Crystal  Space group  Case  Theory  Remark  Result
GaN  -  (S_N–Li_Ga) defect complex, global-minimum configuration found for each charge state  HSEsol  not checked against measurements  charge-state +1 relaxation volume, Fermi level pinned to the valence band edge 11.9 Å3; relaxation volume of the defect with charge +1, electron chemical potential at the CBM 17.8 Å3; change in formation energy per unit tensile biaxial strain in the (001) plane for charge state +1 with the Fermi level at the valence band maximum -320 meV/%; dE_f/dε for uniaxial stress ∥ [100] (ε > 0 in tension, q = +1, EF = E_VBM, min. over orientations) -111 meV/%; max. dE_f/dε over orientations (uniaxial stress ∥ [100], tensile ε > 0, q = +1, EF = E_VBM) -99 meV/%
θ-Al2O3  C2/m  (H_i–N_O) defect complex, global-minimum configuration found for each charge state  DD-r2SCAN  the pair may not be bound; not checked against measurements  charge-state +2 relaxation volume, Fermi level pinned to the valence band edge 6.7 Å3; relaxation volume of the defect with charge +2, electron chemical potential at the CBM 21.1 Å3; change in formation energy per unit tensile biaxial strain in the (001) plane for charge state +2 with the Fermi level at the valence band maximum -319 meV/%; rate of change of formation energy with axial tensile strain, stress applied along [100] only, charge +2, electron chemical potential at the valence band maximum -170 meV/%
monoclinic HfO2  -  (Ta_Hf–Si_Hf) defect complex, global-minimum configuration found for each charge state  HSE06  not checked against measurements  charge-state +1 relaxation volume, Fermi level pinned to the valence band edge -5.1 Å3; relaxation volume of the defect with charge +1, electron chemical potential at the CBM -5.0 Å3; change in formation energy per unit tensile biaxial strain in the (001) plane for charge state +1 with the Fermi level at the valence band maximum 160 meV/%; rate of change of formation energy with axial tensile strain, stress applied along [100] only, charge +1, electron chemical potential at the valence band maximum 31 meV/%
Si  -  (Se_Si–Au_Si) defect complex, global-minimum configuration found for each charge state  r²SCAN  the spin is unsure  charge-state +1 relaxation volume, Fermi level pinned to the valence band edge 9.2 Å3; relaxation volume of the defect with charge +1, electron chemical potential at the CBM 6.3 Å3; change in formation energy per unit tensile biaxial strain in the (001) plane for charge state +1 with the Fermi level at the valence band maximum -70 meV/%; dE_f/dε for uniaxial stress ∥ [110] (ε > 0 in tension, q = +1, EF = E_VBM, min. over orientations) -59 meV/%; max. dE_f/dε over orientations (uniaxial stress ∥ [110], tensile ε > 0, q = +1, EF = E_VBM) -7 meV/%
alpha-quartz SiO2  P3221  (Zr_Si–S_O) defect complex, global-minimum configuration found for each charge state  r²SCAN  not checked against measurements  charge-state +1 relaxation volume, Fermi level pinned to the valence band edge 26.2 Å3; relaxation volume of the defect with charge +1, electron chemical potential at the CBM 41.1 Å3
GaAs  -  (Li_i–C_As) defect complex, global-minimum configuration found for each charge state  HSE06  -  relaxation volume of the defect with charge 0 -20.2 Å3; slope of the defect formation energy versus biaxial strain in the (001) plane (tensile positive) for charge state 0 104 meV/%; dE_f/dε for uniaxial stress ∥ [110] (ε > 0 in tension, q = 0, min. over orientations) 48 meV/%; dE_f/dε for uniaxial stress ∥ [110] (ε > 0 in tension, q = 0, max. over orientations) 54 meV/%
4H-SiC  -  (v_Si–As_Si) defect complex, global-minimum configuration found for each charge state  HSE06  not checked against measurements  charge-state -3 relaxation volume, Fermi level pinned to the valence band edge 7.2 Å3; relaxation volume of the defect with charge -3, electron chemical potential at the CBM 6.1 Å3; change in formation energy per unit tensile biaxial strain in the (001) plane for charge state -3 with the Fermi level at the valence band maximum -117 meV/%; dE_f/dε for uniaxial stress ∥ [100] (ε > 0 in tension, q = -3, EF = E_VBM, min. over orientations) -50 meV/%; max. dE_f/dε over orientations (uniaxial stress ∥ [100], tensile ε > 0, q = -3, EF = E_VBM) -44 meV/%